Computed values

crystal & space group & theory & result & observed \\
\hline
wurtzite MgO & P6$_3$mc & r²SCAN & dE_g/dP 29.7 meV/GPa; calculated ∂E$_g$/∂(ln V) -3.40 eV; calculated direct-gap volume deformation potential a$_V$ -3.40 eV; bulk modulus 115 GPa & MgO (magnesiowustite): bulk modulus = 160 GPa (isothermal) \\
Nb2Ni3Se8 & Pbam & r²SCAN & dE_g/dP -68.2 meV/GPa; calculated ∂E$_g$/∂(ln V) 1.84 eV; calculated direct-gap volume deformation potential a$_V$ 0.64 eV; bulk modulus 26.9 GPa & - \\
Li$_2$SO$_4$·H$_2$O & P2$_1$ & r²SCAN & dE_g/dP 152 meV/GPa; calculated ∂E$_g$/∂(ln V) -4.61 eV; calculated direct-gap volume deformation potential a$_V$ -4.71 eV; bulk modulus 30.2 GPa & bulk modulus = 25.4 GPa (single crystal, 298 K, Reuss value from measured single-crystal elastic constants) \\
Ba$_3$LaAl$_2$O$_8$ & P2/c & r²SCAN & dE_g/dP 74.5 meV/GPa; calculated ∂E$_g$/∂(ln V) -5.66 eV; calculated direct-gap volume deformation potential a$_V$ -5.18 eV; logarithmic volume derivative of the magnetic moment 0.06; bulk modulus 76.0 GPa & - \\
Ag$_2$SnGeS$_4$ & Pmn2$_1$ & r²SCAN & dE_g/dP 37.7 meV/GPa; calculated ∂E$_g$/∂(ln V) -1.56 eV; calculated direct-gap volume deformation potential a$_V$ 0.02 eV; bulk modulus 41.4 GPa & - \\
AgBiS$_2$ & R$\bar{3}$m & r²SCAN+rVV10 & dE_g/dP 100 meV/GPa; calculated ∂E$_g$/∂(ln V) -4.36 eV; calculated direct-gap volume deformation potential a$_V$ 0.79 eV; bulk modulus 43.4 GPa & - \\
C$_{11}$H$_{12}$CoN$_2$O$_4$ & P$\bar{1}$ & r²SCAN+rVV10 & dE_g/dP -16.8 meV/GPa; calculated ∂E$_g$/∂(ln V) 0.24 eV; calculated direct-gap volume deformation potential a$_V$ 0.17 eV; logarithmic volume derivative of the magnetic moment 0.01; bulk modulus 14.4 GPa & - \\
BaCrSe$_2$F & P2$_1$/m & r²SCAN & dE_g/dP -1.7 meV/GPa; calculated ∂E$_g$/∂(ln V) 0.09 eV; calculated direct-gap volume deformation potential a$_V$ 0.40 eV; logarithmic volume derivative of the magnetic moment 0.32; bulk modulus 53.5 GPa & - \\